When the recoil ejection of O from the surface of fluorinated m-ZrO₂(001) (7.5 bridging F nm⁻²) (12.27 eV O recoil perpendicular to and away from the surface, site 1.75 Å below the outermost atom, 3 O–Zr surface bonds, cell area 1.07 nm², 0 K, one run) is calculated with r2SCAN molecular dynamics, the magnetic moment within the O's atomic spheres (at 4.48 fs) is 0.00 μB, the magnetic moment within the O's atomic spheres (at 9.2 fs) is 0.00 μB, the magnetic moment within the O's atomic spheres (at 13.49 fs) is 0.00 μB, the magnetic moment within the O's atomic spheres (at 19.48 fs) is 0.65 μB, the magnetic moment within the O's atomic spheres (at 26.56 fs) is 0.91 μB and the magnetic moment within the O's atomic spheres (at 33.38 fs) is 0.99 μB.